When an In atom (neighbours O at 2.11, 2.12, 2.14, 2.17 and 2.18 Å; nearest metal Zn at 3.02 Å; 3.35 Å from the defect) at interstitial H (charge 0; as H on metal; nearest metals Zn at 1.7 Å, Zn at 2.3 Å, Zn at 2.9 Å, Ga at 3.1 Å and In at 3.4 Å) in amorphous InGaZnO₄ with a low mass density of 5.24 g cm⁻³ is calculated with r2SCAN (remark: a learned potential made the glass; this form is never the stable one in HSE06), the local s spin magnetization inside the PAW sphere is -0.001 electrons, the p component of the local spin magnetization in the PAW sphere is -0.001 electrons and the local d spin magnetization in the PAW sphere is 0.000 electrons.